Computed values

1. amorphous InGaZnO4 of low density (5.24 g/cm³), O atom (bonded to 2 In and 1 Ga; 2.89 Å from the defect) at an O vacancy holding one H (charge +1; as H on metal; the missing O was bonded to 2 In and 1 Ga; nearest metals In at 2.0 Å, Ga at 2.0 Å, In at 2.1 Å, Ga at 3.0 Å and In at 3.5 Å): r2SCAN meta-GGA (remark: not checked against measurements; a learned potential made the glass; without the cell's charged background, about 0.2 eV higher per unit of positive charge; with the core hole its sign may differ) O 1s XPS binding energy shift (initial-state approximation) referenced to the mean of all O sites in the defect-free film -0.20 eV, initial-state O 1s core-level binding energy shift relative to the same atom in the defect-free structure -0.07 eV
2. Ni(acac) adsorbed on Al/Ni-terminated NiAl(110) precovered with 12.8 Al per nm², 0.94 nm² cell, acac: acetylacetonate: r2SCAN+rVV10//rev-vdW-DF2 (remark: the same calculation in rev-vdW-DF2 missed its lab check on clean surfaces; an adsorbed state may be short-lived; it binds differently on the clean surface) shift in adsorption energy vs. the clean surface (positive if weaker) -1.60 eV
3. a-HfO2 with a surface OH coverage of 6.7 per nm², reaction O-H* + HfCp2Me2 → O-Hf(C5H5)Me2* + CpH (HfCp2Me2 = bis(cyclopentadienyl)dimethylhafnium) at a full inhibitor layer of bis(dimethylamino)dimethylsilane (bound by SiMe2(NMe2)2 + H* → SiC4H12N* + C2H7N; 1.7 per nm²), surface cell area 1.19 nm²: r2SCAN+rVV10 (remark: not checked against measurements; from a constrained structure, not a true saddle; includes a rearrangement of the surface; one patch of a glass that a learned potential made; the true top may be higher) saddle-point energy relative to the isolated reactants 1.84 eV, ETS − EIS, with the adsorbed state as initial state (IS) 2.46 eV, shift of the transition-state energy by the inhibitor, inhibited less uninhibited surface, each at its best site 1.87 eV
4. AlH2(N(CH3)2)(ads) → AlH(N(CH3)2)(ads) + H(ads) on IrAl(110) (Al/Ir-terminated): harmonic transition-state theory on RPBE//rev-vdW-DF2 log₁₀ of the surface reaction probability per collision from the gas phase at 300 °C 0.0
5. amorphous In-Ga mixed oxide with a molar In-to-Ga ratio of 1:2, Ga atom (neighbours O at 1.89, 1.91, 1.92, 1.95 and 1.96 Å; nearest metal Ga at 2.93 Å; 4.8 Å from the defect) at an O vacancy (charge +1; the missing O was bonded to 1 In and 3 Ga; nearest metals Ga at 1.8 Å, Ga at 1.8 Å, Ga at 2.3 Å, In at 2.8 Å and Ga at 3.1 Å): r2SCAN meta-GGA (remark: a learned potential made the glass; this form is never the stable one in HSE06) s-projected atomic spin population (PAW sphere) 0.002 electrons, p contribution to the atom's net spin in its projector augmented-wave (PAW) sphere 0.002 electrons, spin-up minus spin-down d occupation in the atom's PAW sphere 0.001 electrons
6. rutile TiO2 with 1 Ti replaced by Hf in a supercell of 8 formula units, epitaxial (110) film, -2% misfit strain, C2/m phase, ideal rutile frame with a ≤ b: PBEsol on r2SCAN+rVV10 geometries (remark: this method missed its lab check; for one orientation of the dopants) electronic dielectric constant along a 6.81, bb component of the electronic dielectric tensor 6.81, high-frequency dielectric constant along c 8.04
7. W_5 cluster on fluorinated α-Al2O3(0001) (15.3 bridging F/nm²), most stable structure that is 3D or stands on the surface: r2SCAN+rVV10 (remark: the program warned about an electronic state) r_min(W-W) within the cluster 2.30 Å, shortest distance to a surface F atom 2.36 Å, Σq_Bader over the cluster atoms 0.09 e, cluster-projected net spin moment, Hirshfeld scheme 0.1 μB, cluster adhesion energy referenced to the unrelaxed gas-phase cluster in its supported shape (positive means bound) 0.72 eV
8. gas-phase DEA pathway of La(OH)2 with La(OH)⁻ as the ionic fragment and OH as the neutral fragment: CCSD(T)//ωB97X-D3(BJ) (remark: not checked against measurements) thermochemical threshold Eth(0 K) 4.62 eV
9. a-SiO2 with a surface OH coverage of 4.1 per nm², reaction Ru(tmm)(CO)3 → Ru(tmm)(CO)2* + CO (Ru(tmm)(CO)3 = tricarbonyl(trimethylenemethane)ruthenium) at a full inhibitor layer of tris(dimethylamino)(methyl)silane (bound by SiMe(NMe2)3 + H* → SiC5H15N2* + C2H7N; 1.4 per nm²), 1.45 nm² surface unit cell, gas-phase pressure of 10 Pa: transition-state theory on optB88-vdW//r2SCAN+rVV10 (remark: not checked against measurements; one patch of a glass that a learned potential made; the slab has a lower form; with estimated vibrations) log10 of the net rate per site in s⁻¹ at 150 °C, ignoring competing reactions -13.8, log10 of the net rate per site in s⁻¹ at 250 °C, ignoring competing reactions -11.5, log10 of the net rate per site in s⁻¹ at 350 °C, ignoring competing reactions -9.9
10. gas-phase reaction Si3H8 → SiH3SiHSiH3 + H: rev-vdW-DF2//PBE0-D3(BJ) (remark: not checked against measurements) reaction enthalpy at 298 K 355.3 kJ/mol
11. the gas-phase dissociation Rh(C2H4)2⁺ → Rh(C2H4)⁺ + C2H4: ωB97M-V//ωB97X-D3(BJ) (remark: not checked against measurements; a ground state's spin is unsure) E_diss at 0 K 1.44 eV
12. CH3CHCH* ⟶ CH3CCH* + H* at the Al-terminated (110) facet of γ-phase TiAl: harmonic transition-state theory on optB88-vdW//rev-vdW-DF2 (remark: the same calculation in rev-vdW-DF2 missed its lab check on barriers; the saddle is mainly another motion than the bond's breaking) 200 °C forward rate constant, log10(k/s⁻¹) 7.4, 300 °C forward rate constant, log10(k/s⁻¹) 8.3, 400 °C forward rate constant, log10(k/s⁻¹) 9.0, log10 of the reverse rate coefficient in s⁻¹ per surface site at 300 °C, for unit coverages of the reacting species 2.0